Computed values

formula	system	theory	remark	Cartesian force constant of the bonded pair projected onto the bond axis [eV/Å²]
hydroxylated (010) surface of β-Ga2O3 with terminal and bridging OH densities of 5.8 and 5.8 nm⁻² respectively	band of the Ga-O stretch of OH bonded to Ga (mixed with the antisymmetric Ga-O stretch of OH bonded to two Ga; the 2nd highest in wavenumber of 3 such; 2 modes per cell), computational cell 1.4 nm² in area	r²SCAN+rVV10	noisy force constants	12.7